{"compound": "Pb₂RuBiO₆ (001)", "space_group": "P2₁/c, No. 14", "system": "thickness t = 12.5 Å", "method": "r2SCAN meta-GGA", "remark": "not the ground state", "total magnetic moment per atom [μB per atom]": 0.30}